DFT results

We ran LDA on HfSiC2 (R3m, No. 160) and found that its mean atomic volume is 12.7 A^3/atom.